LC-ωPBE-D3(BJ)/SMD//B3LYP-D4 with no outer waters predicts that the binding of C$_4$H$_5$NO$_4$²⁻ to [Fe(H$_2$O)$_6$]³⁺ in water to give [Fe(C$_4$H$_5$NO$_4$)(H$_2$O)$_3$]⁺ and 3 H$_2$O (ligand, in any protonation state: iminodiacetate) (remark: the same calculation in ωB97M-V/SMD missed its lab check; the method's mean absolute error on like measurements is 8.8 log units) has a log10 of the association constant at 25 °C of 37.7. PBE0-D3(BJ)/SMD//B3LYP-D4 with 12 explicit outer waters gives the reaction [Ru(H$_2$O)$_6$]³⁺ + HS⁻ ⇌ [Ru(HS)(H$_2$O)$_5$]²⁺ + H$_2$O in aqueous solution (ligand, in any protonation state: sulfide) (remark: the same calculation in ωB97M-V/SMD missed its lab check; the method's mean absolute error on like measurements is 2.2 log units) a log10 of the association constant at 25 °C of 11.5. r2SCAN-D4/SMD//B3LYP-D4 with 12 explicit outer waters predicts that the aqueous equilibrium [Co(H2O)6]²⁺ + HPO4²⁻ ⇌ [Co(HPO4)(H2O)5] + H2O (ligand, in any protonation state: phosphate) (remark: the same calculation in ωB97M-V/SMD missed its lab check; the method's mean absolute error on like measurements is 1.9 log units) has a log10 of the association constant at 25 °C of 5.2. ωB97M-V/SMD//B3LYP-D4 with 12 explicit outer waters gives NH$_2$OH binding to [Ni(H$_2$O)$_6$]²⁺ in water (giving [Ni(NH$_2$OH)(H$_2$O)$_5$]²⁺ + H$_2$O) (ligand, in any protonation state: hydroxylamine) (remark: this method missed its lab check; the method's mean absolute error on like measurements is 1.8 log units) a log10 of the association constant at 25 °C of 3.4 and a standard Gibbs free energy of reaction at 25 °C of -19.3 kJ mol⁻¹. LC-ωPBE-D3(BJ)/SMD//B3LYP-D4 with no outer waters gives the ligand exchange [Zn(H$_2$O)$_6$]²⁺ + CH$_3$S⁻ ⇄ [Zn(CH$_3$S)(H$_2$O)$_4$]⁺ + 2 H$_2$O in aqueous medium (ligand, in any protonation state: methanethiolate) (remark: the same calculation in ωB97M-V/SMD missed its lab check; the method's mean absolute error on like measurements is 8.8 log units) a log10 of the association constant at 25 °C of 18.1. r2SCAN-D4/SMD//B3LYP-D4 with no outer waters predicts that the aqueous equilibrium [Pt(H2O)4]²⁺ + C5H7O2⁻ ⇌ [Pt(C5H7O2)(H2O)2]⁺ + 2 H2O (ligand, in any protonation state: acetylacetonate) (remark: the same calculation in ωB97M-V/SMD missed its lab check; the method's mean absolute error on like measurements is 8.8 log units) has a log10 of the association constant at 25 °C of 31.3. LC-ωPBE-D3(BJ)/SMD//B3LYP-D4 with no outer waters gives the aqueous equilibrium [Ni(H2O)6]²⁺ + C6H15NO3 ⇌ [Ni(C6H15NO3)(H2O)2]²⁺ + 4 H2O (ligand, in any protonation state: triethanolamine) (remark: the same calculation in ωB97M-V/SMD missed its lab check; the method's mean absolute error on like measurements is 8.8 log units) a log10 of the association constant at 25 °C of 14.4. ωB97M-V/C-PCM//B3LYP-D4 with no outer waters predicts that the displacement of 2 H$_2$O from [Co(H$_2$O)$_6$]²⁺(aq) by C$_6$H$_4$O$_2$²⁻(aq) to form [Co(C$_6$H$_4$O$_2$)(H$_2$O)$_4$](aq) (ligand, in any protonation state: catecholate) (remark: the same calculation in ωB97M-V/SMD missed its lab check) has a log10 of the association constant at 25 °C of 32.8. ωB97M-V/SMD//B3LYP-D4 with 12 explicit outer waters gives [Fe(H$_2$O)$_6$]³⁺(aq) + NH$_2$OH(aq) ⇌ [Fe(NH$_2$OH)(H$_2$O)$_5$]³⁺(aq) + H$_2$O (ligand, in any protonation state: hydroxylamine) (remark: this method missed its lab check; the method's mean absolute error on like measurements is 1.8 log units) a log10 of the association constant at 25 °C of 5.0 and a standard Gibbs free energy of reaction at 25 °C of -28.8 kJ mol⁻¹. r2SCAN-D4/SMD//B3LYP-D4 with 12 explicit outer waters predicts that the aqueous equilibrium [Cu(H2O)4]⁺ + Br⁻ ⇌ [CuBr(H2O)3] + H2O (remark: the same calculation in ωB97M-V/SMD missed its lab check; the method's mean absolute error on like measurements is 1.9 log units) has a log10 of the association constant at 25 °C of 4.7. DLPNO-CCSD(T)/CBS//B3LYP-D4 plus ωB97M-V/SMD solvation with no outer waters gives the binding of C$_2$O$_4$²⁻ to [Sc(H$_2$O)$_7$]³⁺ in water to give [Sc(C$_2$O$_4$)(H$_2$O)$_5$]⁺ and 2 H$_2$O (ligand, in any protonation state: oxalate) (remark: the same calculation in ωB97M-V/SMD missed its lab check; the method's mean absolute error on like measurements is 9.5 log units) a log10 of the association constant at 25 °C of 24.1. PBE0-D3(BJ)/SMD//B3LYP-D4 with 12 explicit outer waters gives the reaction [Ru(H$_2$O)$_6$]³⁺ + CN⁻ ⇌ [Ru(CN)(H$_2$O)$_5$]²⁺ + H$_2$O in aqueous solution (ligand, in any protonation state: cyanide) (remark: the same calculation in ωB97M-V/SMD missed its lab check; the method's mean absolute error on like measurements is 2.2 log units) a log10 of the association constant at 25 °C of 25.5. ωB97M-V/SMD//B3LYP-D4 with 12 explicit outer waters gives the ligand-exchange reaction [Ag(H$_2$O)$_4$]⁺ + C$_2$H$_8$N$_2$ → [Ag(C$_2$H$_8$N$_2$)(H$_2$O)$_2$]⁺ + 2 H$_2$O in aqueous solution (ligand, in any protonation state: ethylenediamine) (remark: this method missed its lab check; the method's mean absolute error on like measurements is 1.8 log units; a structure keeps a stray imaginary mode) a log10 of the association constant at 25 °C of 4.8 and a standard Gibbs free energy of reaction at 25 °C of -27.5 kJ mol⁻¹. ωB97M-V/SMD//B3LYP-D4 with no outer waters gives the binding of C$_4$H$_5$NO$_4$²⁻ to [In(H$_2$O)$_6$]³⁺ in water to give [In(C$_4$H$_5$NO$_4$)(H$_2$O)$_3$]⁺ and 3 H$_2$O (ligand, in any protonation state: L-aspartate) (remark: this method missed its lab check; the method's mean absolute error on like measurements is 8.1 log units) a log10 of the association constant at 25 °C of 28.3 and a standard Gibbs free energy of reaction at 25 °C of -161.3 kJ mol⁻¹. LC-ωPBE-D3(BJ)/SMD//B3LYP-D4 with no outer waters predicts that the aqueous equilibrium [Zn(H2O)6]²⁺ + C4H2O4²⁻ ⇌ [Zn(C4H2O4)(H2O)5] + H2O (ligand, in any protonation state: maleate) (remark: the same calculation in ωB97M-V/SMD missed its lab check; the method's mean absolute error on like measurements is 8.8 log units) has a log10 of the association constant at 25 °C of 10.1. LC-ωPBE-D3(BJ)/SMD//B3LYP-D4 with no outer waters gives the aqueous equilibrium [Ru(H2O)6]³⁺ + C3H5NO2S²⁻ ⇌ [Ru(C3H5NO2S)(H2O)3]⁺ + 3 H2O (ligand, in any protonation state: L-cysteinate) (remark: the same calculation in ωB97M-V/SMD missed its lab check; the method's mean absolute error on like measurements is 8.8 log units) a log10 of the association constant at 25 °C of 62.9.